DFT results

amorphous InGaZnO4 of low density (4.75 g/cm³), O atom (bonded to 1 In and 2 Ga; 3.01 Å from the defect) at an O vacancy (charge +2; the missing O was bonded to 1 In and 2 Zn; nearest metals In at 2.3 Å, Zn at 2.5 Å, Zn at 2.8 Å, Ga at 3.2 Å and Ga at 3.4 Å) by r2SCAN meta-GGA (remark: not checked against measurements; a learned potential made the glass; without the cell's charged background, about 0.2 eV higher per unit of positive charge; with the core hole its sign may differ) => initial-state O 1s core-level binding energy shift relative to the O average in the defect-free film 0.02 eV, O 1s binding energy shift without final-state effects, relative to the same atom in the absence of the defect 0.19 eV